When MgPb2S3 (#71) is calculated with MACE-MPA-0 (machine-learned potential), the VRH shear modulus G is 15.59 GPa, the VRH Young's modulus is 42.59 GPa, the polycrystalline Poisson's ratio ν (Hill average) is 0.366, the polycrystalline P-wave velocity is 3.464 km/s, the transverse acoustic velocity v_T in polycrystalline form is 1.592 km/s and the Debye temperature Θ_D from the average sound velocity is 185.0 K.
When HfMoNiTi (#99) is calculated with PET-OMat-S (machine-learned potential), the VRH shear modulus G is 45.61 GPa, the VRH Young's modulus is 124.5 GPa, the elastic stiffness constant C11 is 229.2 GPa, the elastic stiffness constant C12 is 140.9 GPa, the elastic stiffness constant C13 is 96.57 GPa and the elastic stiffness constant C33 is 255.8 GPa.
When HgMgTe6Zn4 (#156) is calculated with DFT-PBEsol, the VRH shear modulus G is 18.40 GPa, the VRH Young's modulus is 48.62 GPa, the elastic stiffness constant C11 is 70.68 GPa and the elastic stiffness constant C12 is 34.09 GPa.
We ran DFT-PBEsol on AlGa3O4 (#5) and found that its VRH shear modulus G is 52.31 GPa, its VRH Young's modulus is 133.6 GPa, its max. Γ phonon freq. (computed cell) is 670.0 cm⁻¹, its GaO–AlO mixing energy (Immm endmembers as reference) is -25.17 meV atom⁻¹, its polycrystalline Poisson's ratio ν (Hill average) is 0.277 and its polycrystalline P-wave velocity is 6.011 km/s.
When F7In2K (#65) is calculated with PET-MAD-S 1.6 (machine-learned potential), the VRH shear modulus G is 30.80 GPa, the VRH Young's modulus is 81.61 GPa, the max. Γ phonon freq. (computed cell) is 548.2 cm⁻¹, the polycrystalline Poisson's ratio ν (Hill average) is 0.325, the polycrystalline P-wave velocity is 5.161 km/s and the transverse acoustic velocity v_T in polycrystalline form is 2.628 km/s.
We ran EAM (force field) on PtTa3 (#223) and found that its VRH shear modulus G is 51.15 GPa, its VRH Young's modulus is 140.0 GPa, its elastic stiffness constant C11 is 301.0 GPa, its elastic stiffness constant C12 is 115.0 GPa, its elastic stiffness constant C44 is 33.49 GPa and its polycrystalline Poisson's ratio ν (Hill average) is 0.368.
When F2NbS2 (#2) is calculated with PET-MAD-S 1.6+D3(BJ) (machine-learned potential), the VRH shear modulus G is 25.61 GPa, the VRH Young's modulus is 64.53 GPa and the polycrystalline Poisson's ratio ν (Hill average) is 0.260.
We ran MACE-MPA-0 (machine-learned potential) on NiSbTe (#198) and found that its VRH shear modulus G is 42.06 GPa, its VRH Young's modulus is 106.3 GPa, its elastic stiffness constant C11 is 142.0 GPa, its elastic stiffness constant C12 is 41.26 GPa, its elastic stiffness constant C44 is 37.28 GPa and its polycrystalline Poisson's ratio ν (Hill average) is 0.263.